At the r²SCAN, of the electrons alone, at long wavelengths level, K3SbS4 (Cmc21) shows a refractive index of 1.897 and a birefringence of 0.017.

According to r²SCAN, of the electrons alone, FeAsTe (P21/c) has a refractive index of 4.621 and a birefringence of 0.340.

According to r²SCAN, of the electrons alone, at long wavelengths, PmTaO4 (C2/c) has a refractive index of 2.071 and a birefringence of 0.106.

At the LDA, of the electrons alone, at long wavelengths level, rhombohedral perovskite barium titanate shows a refractive index of 2.498 and a birefringence of 0.062. Experiment gives BaTiO3 (P4mm) a refractive index of 2.365 (at 546 nm). Experiment gives BaTiO3 (phase not stated) a size of the birefringence of 0.061 (single crystal, at 546 nm, melt-grown, ferroelectric phase).